We ran r²SCAN on the Mössbauer hyperfine parameters of 193Ir in IrSbS (Pbca) and found that its quadrupole splitting (QS) at the Ir site is -1.07 mm/s, its electric field gradient V_zz at Ir is -6.88 ×10²¹ V/m² and its η of the EFG at Ir is 0.23.

When the 193Ir Mössbauer spectrum of Rh5Ir (P4/mmm) is calculated with r²SCAN, the quadrupole splitting (QS) at the Ir site is 0.22 mm/s, the electric field gradient V_zz at Ir is 1.45 ×10²¹ V/m² and the η of the EFG at Ir is 0.00.